First-principles data

We ran HISS on S-on-O substitution near the interface between an amorphous Al2O3 overlayer and a MoS2 monolayer (distance to interface 1 = 3.6 Å, in a-Al2O3, Al coordination number 3) (remark: one site in one model; shallow levels aren't counted; includes a wider rearrangement of the stack) and found that its charge state of lowest formation energy for EF at the MoS2 monolayer VBM is 2 e and its equilibrium charge state (EF at the 1L-MoS2 CBM) is 0.00 e.